1. Fe2BaS4 (I4/m, tetragonal), (100) surface plane, film thickness 7.3 Å: LDA (remark: doubtful) E_surf 0.43 J/m^2